V₇Ir (I4/mmm), neutral Ir vacancy, 32-atom cell by r²SCAN -> density of states within about 0.4 eV of the Fermi level 1.104 states/eV per atom
NbPtCu2Ni2 (Imm2) by PBEsol -> density of states within about 0.4 eV of the Fermi level 0.609 states/eV per atom, energy of mixing from NbPtCu4 and NbPtNi4 in the F-43m structure 2.561 meV/atom
HfRh6Si4 (P-6m2), Ir substituting for Rh (5-fold site), 1 in 18 by r²SCAN+rVV10 -> density of states within about 0.4 eV of the Fermi level 0.378 states/eV per atom
Pt₂CuGa₃ (R3̄c) by MGGAC -> density of states within about 0.4 eV of the Fermi level 0.332 states/eV per atom
AuCu2 (P63/mmc), neutral Cu vacancy (6-fold site), 36-atom cell by r²SCAN -> density of states within about 0.4 eV of the Fermi level 0.299 states/eV per atom
Nb₃Mo₃CN₅ (P3m1), Si-on-C substitution, 1 in 4 by HSE06 -> density of states within about 0.4 eV of the Fermi level 0.327 states/eV per atom
In₃B₃P₅As (P3m1), Si-on-B substitution (next to 3 As and 1 P), 1 in 9 by HSE06 -> density of states within about 0.4 eV of the Fermi level 0.061 states/eV per atom
Pt2CuAl2 (P4/mbm), neutral Cu vacancy, 30-atom cell by PBEsol -> density of states within about 0.4 eV of the Fermi level 0.245 states/eV per atom
Na8Cu5O10 (Cm), neutral Na vacancy (site 4 of 5), 46-atom cell by HSE06 -> density of states within about 0.4 eV of the Fermi level 0.052 states/eV per atom, spin polarisation near the Fermi level 61.65 %, net spin moment of the cell 5 μB, largest spin moment on one atom 0.705 μB
Hf₂Ni₉Sn (P4/mmm) by BEEF-vdW (remark: doubtful) -> density of states within about 0.4 eV of the Fermi level 0.326 states/eV per atom
TaRh (P4/nmm), neutral Ta vacancy, 32-atom cell by HSE06 -> density of states within about 0.4 eV of the Fermi level 0.621 states/eV per atom
La₂Ga₂Sn (P4/mbm) by r²SCAN+SOC -> density of states within about 0.4 eV of the Fermi level 0.525 states/eV per atom
TiMo₂VS₈ (P3m1), Sc-on-Mo substitution (site 1 of 2), 1 in 6 by v2-sregTM -> density of states within about 0.4 eV of the Fermi level 0.338 states/eV per atom, spin polarisation near the Fermi level -12.58 %, net spin moment of the cell 2.673 μB, largest spin moment on one atom 0.893 μB
Pd₆Au₂Ag (C2/m), neutral Au vacancy, 36-atom cell by r²SCAN -> density of states within about 0.4 eV of the Fermi level 1.186 states/eV per atom
In₃PSb₂ (P3̄m1), S-on-P substitution, 1 in 4 by r²SCAN -> density of states within about 0.4 eV of the Fermi level 0.452 states/eV per atom
BaSr2Pd (Cmcm), Ca substituting for Sr, 1 in 12 by PBEsol -> density of states within about 0.4 eV of the Fermi level 0.729 states/eV per atom